Calculated properties

La-Sc-Pd compound LaSc2Pd2 (No. 139)
functional: r2SCAN meta-GGA
real permittivity ε′ at 633 nm: -5.1
Im(ε) at 633 nm: 14

Mg-In-Bi compound Mg4In5Bi (No. 47)
functional: r2SCAN meta-GGA
real permittivity ε′ at 633 nm: -36
Im(ε) at 633 nm: 23

Mo3PtGaN (P213)
functional: r2SCAN meta-GGA
real permittivity ε′ at 633 nm: 3.8
Im(ε) at 633 nm: 33

Sc-Cu-Au compound ScCuAu4 (No. 123)
functional: r2SCAN meta-GGA
real permittivity ε′ at 633 nm: -2.5
Im(ε) at 633 nm: 11